Computed values

Calculations on orthorhombic Ti6HfNb2In3 (Cmmm) with TM yield a volume of 18 Å³ per atom.
Calculations on Ti3NbMoSi3 (P4mm) with HSE06 yield a density of states within about 0.2 eV of the Fermi level of 0.456 states/eV per atom.
Calculations on RbPtO6Cl (P312) (-0.5% uniaxial strain along [0001]) with r²SCAN yield a static dielectric constant of 8.
Calculations on Sr4SiGeO8 (F222) (+1.5% shear strain between [100] and [001]) with HSE06 yield a lowest optical phonon at the zone centre (negative if imaginary) of 72.62 cm⁻¹.
With MACE-MPA-0+D3(BJ) (machine-learned potential), we obtain for tetragonal ZnTl2SiP4 (I-42m) a volume of 23 Å³ per atom.
Calculations on tetragonal TiCo2Ni (P4/mmm) with MACE-MPA-0 (machine-learned potential) yield an elastic constant C44 of 154.4 GPa, a Poisson's ratio (Hill average) of 0.273, a longitudinal speed of sound in a polycrystal of 6.812 km/s, a transverse speed of sound in a polycrystal of 3.806 km/s and an elastic Debye temperature of 554.7 K.
With PBEsol, we obtain for orthorhombic Ca4MgTe5 (Immm) (biaxially strained by +2% in the (001) plane, cell otherwise fixed) a lowest optical phonon at the zone centre (negative if imaginary) of -45.43 cm⁻¹, a mean electronic relative permittivity of 7.128 and a long-wavelength refractive index (mean over directions) of 2.670.
Calculations on monoclinic CsGaSe2 (C2/c) (at 2 GPa) with r²SCAN yield a static dielectric constant of 7.
Calculations on triclinic AgAuAlAsS4 (P1) with HSE06 (remark: doubtful: it relaxed to a cell whose proportions differ from the given one's by over 8%) yield a bulk modulus of 20 GPa.
Calculations on tetragonal Zr3Te (P4/mmm) with WC yield a density of states within about 0.2 eV of the Fermi level of 1.381 states/eV per atom.
With r²SCAN, we obtain for tetragonal MgCdZn2S4 (I-4) a hole mass (harmonic mean over directions) of 0.472 m_e, a highest zone-centre vibration of the computed cell of 345.3 cm⁻¹ and an energy of mixing from CdZnS2 and MgZnS2 in the I-42d structure of 0.215 meV/atom.
Calculations on rhombohedral K3AuC4N4 (R3c) with PET-OMat-S (machine-learned potential) (remark: without LO-TO splitting) yield a highest zone-center phonon of 2115 cm⁻¹.